Computed values

At the r2SCAN+rVV10 level, NaTiO5P (Cc) shows a density of 3.40 g/cm³, an energy above competing phases of -26 meV/atom and a cohesive energy of 5.83 eV/atom.
At the r2SCAN meta-GGA level, PbCsClF2 (P4mm) shows a density of 4.95 g/cm³, an energy above competing phases of 50 meV/atom and a cohesive energy of 3.69 eV/atom.
According to optB86b-vdW, Na2AuP (sodium gold phosphide) (Cmcm) has a density of 5.31 g/cm³ and an energy above competing phases of -81 meV/atom.
At the r2SCAN meta-GGA level, BaGaH5 (barium gallium hydride) (P6_3/m) shows a density of 3.91 g/cm³ and a cohesive energy of 2.70 eV/atom.
According to r2SCAN+rVV10, tetragonal beta-bismuth sesquioxide has a density of 9.25 g/cm³, an energy above competing phases of 13 meV/atom and a cohesive energy of 4.06 eV/atom. In experiments on Bi2O3 (P-421c), the density is 9.14 g/cm³ (β, tetragonal). In experiments on Bi2O3 (P21/c), the cohesive energy is 3.61 eV per atom (heats of formation).
According to r2SCAN meta-GGA, Cu3Au-type Au3Pd has a density of 17.21 g/cm³, an energy above competing phases of 7 meV/atom, a cohesive energy of 3.68 eV/atom and a states at Fermi level of 0.32 per eV per atom.
At the r2SCAN meta-GGA level, NbKSiO5 (P4_1) shows a density of 3.32 g/cm³, an energy above competing phases of 27 meV/atom and a cohesive energy of 6.14 eV/atom.
At the r2SCAN+rVV10 level, Y3RhSi3 (yttrium rhodium silicide) (C2/m) shows a density of 5.36 g/cm³, an energy above competing phases of -1 meV/atom, a cohesive energy of 5.77 eV/atom and a states at Fermi level of 0.52 per eV per atom.
According to r2SCAN meta-GGA, Ti4MoSb (P4/mmm) has a density of 6.58 g/cm³, a cohesive energy of 4.70 eV/atom and a states at Fermi level of 1.125 per eV per atom.
At the r2SCAN meta-GGA level, LaNi2H5 (Cmm2) shows a density of 5.79 g/cm³, an energy above competing phases of 50 meV/atom, a cohesive energy of 3.53 eV/atom and a states at Fermi level of 0.35 per eV per atom.
At the r2SCAN meta-GGA level, BaInGaH (barium indium gallium hydride) (P3m1) shows a density of 5.65 g/cm³, an energy above competing phases of 115 meV/atom, a cohesive energy of 2.88 eV/atom and a states at Fermi level of 0.35 per eV per atom.
According to r2SCAN+rVV10, PbAgOBr (P4/nmm) has a density of 7.71 g/cm³, an energy above competing phases of 9 meV/atom and a cohesive energy of 3.50 eV/atom.
According to r2SCAN meta-GGA, Mg2Pt2Al5B (magnesium platinum aluminum boride) (P4/mbm) has a density of 6.09 g/cm³, an energy above competing phases of 318 meV/atom, a cohesive energy of 4.22 eV/atom and a states at Fermi level of 0.28 per eV per atom.
At the r2SCAN+rVV10 level, Cs3GeI3Br2 (Amm2) shows a density of 4.09 g/cm³, an energy above competing phases of 16 meV/atom and a cohesive energy of 2.95 eV/atom.
According to r2SCAN meta-GGA, LuTcB2 (lutetium technetium boride) (Pnma) has a density of 10.14 g/cm³, a cohesive energy of 6.43 eV/atom and a states at Fermi level of 0.097 per eV per atom.
At the r2SCAN+rVV10 level, monoclinic BaBiO3 (C2/m) shows a density of 7.99 g/cm³, an energy above competing phases of -23 meV/atom and a cohesive energy of 4.74 eV/atom. Measurements on BaBiO3 (orthorhombic) find a density of 7.88 g/cm³.